{"compound": "Rh(CH2CHCH2)(CO)2* ⟶ Rh(CH2CHCH)(CO)2* + H* on a 7.6 nm⁻² I-precovered, Si-terminated RhSi(011) surface (MnP type, b < a < c)", "system": "simulation cell of 1.58 nm² in the surface plane", "method": "harmonic transition-state theory on r2SCAN+rVV10//rev-vdW-DF2", "remark": "the same calculation in rev-vdW-DF2 missed its lab check on clean surfaces' barriers; the layer rearranges into a higher form than its reference, and a lower one may exist; only an estimate, as no saddle converged; may be too fast, as any rise to the separated fragments isn't counted", "common logarithm of the reaction probability per surface collision from the gas phase at 300 °C, layer blocking not included": -27.6}
{"compound": "non-crystalline In-Zn oxide of metal composition In:Zn = 2:1", "system": "In atom (bonded to 6 O at 2.03 to 2.61 Å), undefected host, quenched structure no. 8", "method": "LAK on r2SCAN geometries", "remark": "such values missed their lab check, which had only other elements; a learned potential made the glass", "nuclear quadrupole interaction constant C_Q(¹¹⁵In) [MHz]": -281}
{"compound": "third transition state in the aqueous cleavage of the Si-Si bond of Si(OSiH3)(SiH3)2-SiH3 (a cluster model of silicon under its native oxide) by HF2⁻", "system": "3 further explicit waters, etchant at 1 mol/L, associative path; at this point: 2 H transfers", "method": "B3LYP-D4/C-PCM", "Si(central)–Si(leaving) bond length [Å]": 4.084, "absolute value of the imaginary frequency [cm-1]": 758}
{"compound": "Ag segregated to the coincidence interface between Mo(110) and N-terminated wurtzite AlN(000-1)", "system": "Γ = 1/0.84 atoms/nm², 6:5 interface supercell, twisted by 19.5°, AlN lattice strained 1.4% and -0.6%", "method": "RPBE", "remark": "not checked against measurements; an idealized interface, with no sites tried inside the AlN", "segregation energy at the preferred site with respect to the substitutional position in bulk Mo (negative = exothermic) [eV]": -1.06}
{"compound": "4H-CSi", "system": "rhodium at an interstitial site (Rh(i)), 4H polytype, charge 0, spin 1/2, about C1 symmetry, nucleus: Si with 4 C at 1.85 to 2.03 Å and 1 Rh at 2.26 Å, 1.97 Å from the atom with the most spin", "method": "r2SCAN on HSE06 geometries", "remark": "the isotropic part lacks core polarization", "²⁹Si a_iso [MHz]": 19.2, "b(²⁹Si) (A∥ = a + 2b) [MHz]": 0.65}
{"compound": "orthorhombic Sb2Se3", "system": "aluminum at an interstitial site (Al(i))", "method": "r2SCAN+rVV10 with HSE06 band edges", "remark": "a lower state may be missing; a further charge may be stable", "max. stable charge state q [e]": 3, "q_min (lowest stable charge state) [e]": 1}
{"compound": "m-HfO2", "system": "cadmium substituting for hafnium (Cd(Hf)), charge -1, spin 1/2, about C1 symmetry, nucleus: Hf with 7 O at 2.08 to 2.16 Å, 2.08 Å from the atom with the most spin", "method": "PBEsol on HSE06 geometries", "remark": "this charge is never the stable one; the isotropic part lacks core polarization", "¹⁷⁷Hf isotropic hyperfine parameter a_iso [MHz]": -17.1, "dipolar ¹⁷⁷Hf hyperfine coupling constant T (A∥ = a_iso + 2T) [MHz]": 0.33}
{"compound": "non-crystalline In-Ga oxide of metal composition In:Ga = 3:1", "system": "O atom (bonded to 2 In and 1 Ga; to 2 In and 2 Ga without the defect; 2.43 Å from the defect) at interstitial H (charge -1; as H on metal; nearest metals In at 1.7 Å, In at 2.1 Å, In at 2.9 Å, Ga at 3.0 Å and In at 3.6 Å)", "method": "LAK on r2SCAN geometries", "remark": "such values missed their lab check; a learned potential made the glass; usually not the lowest form at this charge; includes a lasting rearrangement of the glass", "¹⁷O quadrupole coupling constant (C_Q) [MHz]": 4.14}
{"compound": "ZrSiO4", "space_group": "I41/amd", "system": "La on Zr's site, charge +1, spin 1, about C1 symmetry, nucleus: O with 1 Si at 1.66 Å and 2 Zr at 2.23 to 2.29 Å, 5.67 Å from the atom with the most spin", "method": "DD-PBE0 on HSE06 geometries", "remark": "the defect's images may have set the spin's place", "a_iso(¹⁷O) [MHz]": -22.7, "¹⁷O anisotropic hfi parameter (A∥ − a)/2 [MHz]": -28.8, "site spin magnetisation (Voronoi-cell integration) [electrons]": 0.351}
{"compound": "reaction W((CH3)3CN)2(N(CH3)2)2* → W((CH3)3CN)2(CH3NCH2)(N(CH3)2)* + H* on Si-terminated tetragonal WSi2(112)", "method": "optB88-vdW//rev-vdW-DF2", "remark": "the same calculation in rev-vdW-DF2 missed its lab check", "energy of the activated complex relative to the reactant in the gas phase [eV]": -1.49}
{"compound": "bare (111)-oriented Ir", "system": "band of the antisymmetric C-H stretch of CH3 bonded to Si (4 modes per cell) at the reacting site after the step SiMe3* → SiMe2* + Me* (earlier: SiMe3(NMe2) dissociates at its bond to NMe2), lateral cell size 1.0 nm²", "method": "DFT (PBEsol)", "remark": "such values missed their lab check in r2SCAN+rVV10; the product may have lower forms", "intensity-weighted band centre (harmonic) [cm-1]": 2994}
{"compound": "clean In0.5Ga0.5As(110)", "system": "surface As atom (bonded to 2 Ga and In, and to F of the adsorbate; 0.6 Å below the adsorbate-free surface's top heavy atom) beside reacted XeF2 (split into Xe (with no bond to the surface), F (on Ga) and F (on As)), coverage 0.69 × 10¹⁴ cm⁻²", "method": "HSE06 ΔSCF on r2SCAN+rVV10 geometries", "remark": "its lab check passed, but had no case like this; the alloy is an ordered stand-in; its calibration, in a metal, may not carry over; other products may be lower", "As 3d5/2 core-level binding energy (CLBE, from the surface's pre-adsorption vacuum level, aligned to one measured peak) [eV]": 46.99}